Computed values

With HSE, we obtain for Li4CaBi2 in #12 an onset of strong absorption (10 per μm) of 2.076 eV, a reflectance at 589 nm of 41.69 %, a refractive index at 589 nm of 4.580, an extinction coefficient at 589 nm of 0.528, a refractive index at 193 nm of 0.772 and an extinction coefficient at 193 nm of 1.989.

With AM05, we obtain for Ta substituting for Ti in ScTiSi in P4/nmm (1 in 8) (remark: doubtful: it includes the strain energy of another functional's geometry) a substitution energy of 0.2 eV.

With MACE-MPA-0 (machine-learned potential), we obtain for a lead dopant on a sodium site in Na2AgP in #63 (1 of 16 replaced) a substitution energy of 1.0 eV.

With N12, we obtain for a neutral antimony interstitial in Al6As5Sb in #25 (48-atom supercell, elemental reference states) (remark: doubtful: it includes the strain energy of another functional's geometry) a formation energy of 3.2 eV.

Calculations on Na substituting for K (site 3 of 3) in K3TaNb2O9 in Pm (1 in 6) with HSE yield a computed widest gap near the Fermi level of 3.485 eV and a computed gap between filled and empty levels of 3.485 eV.

Calculations on RbNa2Au3BiSb in #160 with SOGGA11 yield a formation energy of -0.3 eV per atom.

With GGA-PBEsol, we obtain for a gold dopant on a boron site in low-pressure magnesium boron nitride (1 of 6 replaced) a substitution energy of 5.0 eV.

Calculations on a (010)-oriented MgZn2S2Te surface in #44 (thickness t = 10.2 Å) with HSE yield a surface energy of 0.4 J/m².

Calculations on a cesium dopant on a barium site in cubic perovskite BaNbO3 (1 of 8 replaced) with r2SCAN+D3(BJ)-ATM+SOC yield a density of states within about 0.4 eV of the Fermi level of 0.269 states/eV per atom.

Calculations on the (0001) surface of Pt6Ga8Ge in R-3 (10.5 Å film) with HSE (remark: doubtful: it includes the strain energy of another functional's geometry) yield a surface energy of 1.2 J/m².

With r²SCAN, we obtain for Ca2NbN3 in #15 a bulk modulus of 124 GPa.

With HSE, we obtain for a palladium dopant on a copper site in Cu3AsS4 in #215 (dopant: Pd, 8.33%) a density of states within about 0.4 eV of the Fermi level of 0.112 states/eV per atom.